DFT results

At the LDA level, the monoclinic TiMoSi$_4$(001) surface [P2/c] (11.8 Å film) shows a density of states within about 0.2 eV of the Fermi level of 0.471 states/eV per atom.